Simulation summary

formula; symmetry; system; theory; remark; result
Ti2WGe2; P4/mbm; (101) surface plane, film thickness 12.3 Å; BEEF-vdW; doubtful: it includes the strain energy of another functional's geometry; γ_surf 2.09 J/m²
Pt2Al3; -; (11-20) thin film, thickness ~8 Å, Ge replacing the outermost Al atoms; HLE17; -; near-Fermi-level density of states (DOS, window half-width ≈ 0.2 eV) 0.351 states/eV per atom
HfCrP; Pnma; -; PET-OMat-S (machine-learned potential); -; volume per atom 14.4 Å³/atom
HfNbSn; I4/mmm; -; LDA; -; near-Fermi-level density of states (DOS, window half-width ≈ 0.2 eV) 0.519 states/eV per atom
Ca2TiIr3; P63/mmc; scandium replacing titanium, 1 out of 6; r2SCAN; -; substitution energy 0.20 eV
MgLaRu; P-62m; (10-10) surface plane, film thickness 18.8 Å; HSE06; -; near-Fermi-level density of states (DOS, window half-width ≈ 0.2 eV) 0.357 states/eV per atom
Ag4Zn2Al; Cmmm; neutral interstitial silver, 28-atom simulation cell; PBEsol; doubtful: the cells may differ in a second way, such as a distortion that only some of them made, so their differences needn't come from the stated change; near-Fermi-level density of states (DOS, window half-width ≈ 0.4 eV) 0.259 states/eV per atom
KTl; P63/mmc; (11-20) surface plane, film thickness 10.7 Å; r2SCAN+SOC; doubtful: it includes the strain energy of another functional's geometry; γ_surf 0.31 J/m²
K2MnI5; I4mm; -; r2SCAN+rVV10; -; electron effective mass m* 0.80 m_0
shcherbinaite (V2O5); -; bromine replacing oxygen (1-fold site), 1 out of 20; PBEsol; -; substitution energy 1.99 eV
Y6NiIn2; P-62m; zirconium replacing yttrium (14-fold site), 1 out of 18; r2SCAN; -; "lattice parameter a 8.724 angstrom; lattice constant c 3.741 angstrom; average of the 2 shortest interatomic distances from the doping site 2.550 angstrom; change in average atomic volume -1.193 %"
CuAl5; P4/mmm; zinc replacing aluminum (site 1 of 3), 1 out of 20; r2SCAN; -; near-Fermi-level density of states (DOS, window half-width ≈ 0.4 eV) 0.318 states/eV per atom